Task: estimate the DFT-PBEsol result for In4SbAs3Ge4S4 (R3m).
Answer: density of states within about 0.4 eV of the Fermi energy 0.059 states/eV per atom